First-principles data

Crystal  Symmetry  Case  Functional  Remark  Result
As2 Mo1 O8 Si1  Pm, no. 6  -  rev-vdW-DF2  -  me* 1.69 mₑ
Co2 Ru1 Si1  Fm-3m, no. 225  on the lattice of Co2FeSi  LDA  without LO-TO splitting  highest optical phonon frequency at Γ 327 cm-1
NaHgP  P4/nmm  -  revPBE  doubtful  electronic density of states near the Fermi level (within about 0.2 eV) 0.035 states/eV per atom
NbTiO4  P4/mmm  -  PBEsol  -  calculated band gap Eg 0.00 eV